At the HSE06+D3(BJ) level, a neutral vacancy on the Se sublattice (site 2 of 3) in Sn2Pt2S5Se3 (space group Pm) (24-site supercell) shows a calculated widest gap near the Fermi level of 0.421 eV and a calculated gap between filled and empty levels of 0.421 eV.
At the DFT (r2SCAN) level, substitutional Pb on the Sn site in HfCuSn intermetallic (space group I4/mmm) (1 out of 10) shows a density of states within about 0.4 eV of the Fermi level of 0.349 states/eV per atom.
According to DD-RSH-CAM, the neutral H interstitial in silver vanadium fluoride (AgVF6) (space group C2/m) (32-site supercell) (remark: doubtful) has a calculated widest gap near the Fermi level of 3.262 eV.
According to DFT (PBEsol), a neutral Ti vacancy in TiNb2Ge2 (space group P4/mbm) (30-atom cell) has a density of states within about 0.4 eV of the Fermi level of 0.475 states/eV per atom.
At the DFT (r2SCAN) level, chromium molybdenum arsenide (CrMoAs2) (space group Pmc21) shows a density of states within about 0.2 eV of the Fermi level of 0.703 states/eV per atom.
According to DFT (PBEsol), silver chromium telluride (AgCrTe2) (space group R-3m) has a net magnetic moment of 0.75 μB/atom.
At the hybrid DFT (HSE06) level, the (100) surface of MgCd2S2Se (space group Imm2) (8.3 Å film) shows a calculated band gap of 2.95 eV.
According to MVS, a (100) slab of TiIrAl2 intermetallic (thickness ≈ 8 Å) has a work function of 4.38 eV.
According to r2SCAN+SOC, a (10-10) slab of ZrRhGa intermetallic (space group P-62m) (d_slab = 18.7 Å) has a calculated band gap of 0.00 eV.
According to DFT (PBEsol), a (010) slab of manganese zinc fluoride (MnZnF4) (space group P21/c) (d_slab = 4.8 Å) (remark: not the ground state) has a surface energy of 0.49 J/m2.
According to hybrid DFT (HSE06), substitutional Sn on the P site (site 1 of 3) in In7P6As (space group P1) (1 out of 18) (remark: doubtful: the run may have ended in a false, metastable or unconverged electronic or spin state) has a calculated gap between filled and empty levels of 0.000 eV.
According to hybrid DFT (HSE06), cupric tungstate (space group P21/c) (remark: not the ground state) has a net magnetic moment of 0.17 μB/atom.